First-principles data

crystal; system; theory; remark; Arrhenius activation energy of the surface reaction starting from the adsorbed state at 250 °C [eV]; log10 of the prefactor of the reaction from the adsorbed state in s⁻¹ at 250 °C; common logarithm of the forward reaction rate coefficient (per second, from the adsorbed state) at 250 °C; log10 kr (reverse reaction, kr in s⁻¹) at 250 °C; log10 of the reaction probability at 250 °C
amorphous Si3N4 with 4.3 NH2 and 4.3 NH per nm²; "reaction N-H* + RuCpEt(CO)2 → N-RuEt(CO)2* + CpH (RuCpEt(CO)2 = dicarbonyl(cyclopentadienyl)(ethyl)ruthenium) at a full inhibitor layer of acetylacetone (enol) (bound by Hacac + NH2* → C5H7O2* + NH3; 3.4 per nm²), less one molecule per cell,, 1.16 nm² cell, gas at 10 Pa"; transition-state theory on r²SCAN+rVV10; "not checked against measurements; an unconfirmed saddle; its edge-sharing tetrahedra may be unusually reactive; one patch of a glass that a learned potential made; the slab has a lower form; with estimated vibrations"; 2.40; 12.3; -10.8; 10.1; -21.6